Calculations on a zero-bias MIM junction of FE ZrO2(001) (Pca2_1) with Ru(0001) on both sides (8 cation planes thick, hcp Ru strained to fit the film, abrupt single-domain model, polarization counted from cubic fluorite, polarized from bottom to top, with one O moved from the film's outermost layer into the electrode at the bottom interface, one per 80 Å², neutral cell) with PBEsol with a finer k-mesh on r2SCAN+rVV10 geometries (remark: the same calculation in r2SCAN+rVV10 missed its lab check; the electrode is strained by up to 5.5%) yield an E(O moved into electrode) − E(O on its original site) of 3.78 eV.